Compound  Symmetry  Case  Theory  Remark  Result
CuBaN  C2/c, monoclinic  holes  r²SCAN + spin-orbit coupling  The undoped crystal's own electrons and holes change the coefficient by 10 μV/K or more up to 10²⁰ per cm³ at 300 K, up to 10²⁰ at 600 K and up to 10²¹ at 900 K, and the second set's often at heavier doping and lower temperature too. Those values, of which some even have their sign reversed, hang on the gap, and on giving electrons and holes the same relaxation time. r2SCAN can close a real gap. HSE06 gives these bands a gap of 0.55 eV  S at carrier concentration 1e+18 cm⁻³ and T = 600 K -62 uV/K; S at carrier concentration 1e+19 cm⁻³ and T = 600 K -56 uV/K; S at carrier concentration 1e+20 cm⁻³ and T = 600 K 22 uV/K; S at carrier concentration 1e+21 cm⁻³ and T = 600 K 92 uV/K
gamma-Sr2GeSe4  -  holes  r²SCAN + spin-orbit coupling  -  S at carrier concentration 1e+18 cm⁻³ and T = 600 K 701 uV/K; S at carrier concentration 1e+19 cm⁻³ and T = 600 K 503 uV/K; S at carrier concentration 1e+20 cm⁻³ and T = 600 K 308 uV/K; S at carrier concentration 1e+21 cm⁻³ and T = 600 K 125 uV/K
TaO2  I41/a, tetragonal  free carriers (electrons)  HSE06 + spin-orbit coupling  -  S at carrier concentration 1e+18 cm⁻³ and T = 600 K -747 uV/K; S at carrier concentration 1e+19 cm⁻³ and T = 600 K -549 uV/K; S at carrier concentration 1e+20 cm⁻³ and T = 600 K -352 uV/K; S at carrier concentration 1e+21 cm⁻³ and T = 600 K -168 uV/K
CdO  Pm-3m  electrons  r²SCAN + spin-orbit coupling  The undoped crystal's own electrons and holes change the coefficient by 10 μV/K or more up to 10²⁰ per cm³ at 300 K, up to 10²⁰ at 600 K and up to 10²⁰ at 900 K, and the second set's often at heavier doping and lower temperature too. Those values, of which some even have their sign reversed, hang on the overlap, and on giving electrons and holes the same relaxation time. r2SCAN can close a real gap. HSE06 gives these bands no gap  S at carrier concentration 1e+18 cm⁻³ and T = 600 K 11 uV/K; S at carrier concentration 1e+19 cm⁻³ and T = 600 K 9 uV/K; S at carrier concentration 1e+20 cm⁻³ and T = 600 K -2 uV/K
In2ZnTeSe3  P1, triclinic  free carriers (electrons)  r²SCAN + spin-orbit coupling  -  S at carrier concentration 1e+18 cm⁻³ and T = 600 K -342 uV/K; S at carrier concentration 1e+19 cm⁻³ and T = 600 K -162 uV/K; S at carrier concentration 1e+20 cm⁻³ and T = 600 K -63 uV/K
CrLiRbO4  P31c, trigonal  holes  r²SCAN + spin-orbit coupling  -  S at carrier concentration 1e+18 cm⁻³ and T = 600 K 823 uV/K; S at carrier concentration 1e+19 cm⁻³ and T = 600 K 625 uV/K; S at carrier concentration 1e+20 cm⁻³ and T = 600 K 426 uV/K; S at carrier concentration 1e+21 cm⁻³ and T = 600 K 229 uV/K
Na3AlH2P2O9  C2/m, monoclinic  free carriers (electrons)  r²SCAN + spin-orbit coupling  -  S at carrier concentration 1e+18 cm⁻³ and T = 600 K -501 uV/K; S at carrier concentration 1e+19 cm⁻³ and T = 600 K -305 uV/K; S at carrier concentration 1e+20 cm⁻³ and T = 600 K -129 uV/K
RbZn4B3O9  P2/c, monoclinic  free carriers (electrons)  HSE06 + spin-orbit coupling  -  S at carrier concentration 1e+18 cm⁻³ and T = 600 K -488 uV/K; S at carrier concentration 1e+19 cm⁻³ and T = 600 K -293 uV/K; S at carrier concentration 1e+20 cm⁻³ and T = 600 K -121 uV/K
CsCOF3  P21/c  electrons  r²SCAN + spin-orbit coupling  -  S at carrier concentration 1e+18 cm⁻³ and T = 600 K -506 uV/K; S at carrier concentration 1e+19 cm⁻³ and T = 600 K -310 uV/K; S at carrier concentration 1e+20 cm⁻³ and T = 600 K -133 uV/K
CdN4H10S2O8  P-1, triclinic  free carriers (electrons)  r²SCAN + spin-orbit coupling  -  S at carrier concentration 1e+18 cm⁻³ and T = 600 K -565 uV/K; S at carrier concentration 1e+19 cm⁻³ and T = 600 K -368 uV/K; S at carrier concentration 1e+20 cm⁻³ and T = 600 K -181 uV/K; S at carrier concentration 1e+21 cm⁻³ and T = 600 K -51 uV/K
GaKH2  Cmcm, orthorhombic  free carriers (electrons)  HSE06 + spin-orbit coupling  -  S at carrier concentration 1e+18 cm⁻³ and T = 600 K -441 uV/K; S at carrier concentration 1e+19 cm⁻³ and T = 600 K -249 uV/K; S at carrier concentration 1e+20 cm⁻³ and T = 600 K -101 uV/K
ScSbSe3  P21/m  holes  HSE06 + spin-orbit coupling  -  S at carrier concentration 1e+18 cm⁻³ and T = 600 K 514 uV/K; S at carrier concentration 1e+19 cm⁻³ and T = 600 K 317 uV/K; S at carrier concentration 1e+20 cm⁻³ and T = 600 K 136 uV/K; S at carrier concentration 1e+21 cm⁻³ and T = 600 K 36 uV/K